First-principles data

## Sr$_{5}$TeSe$_{4}$ (I4/m)
r²SCAN+rVV10 results
isochoric specific heat at 298 K: 0.275 J/(g K)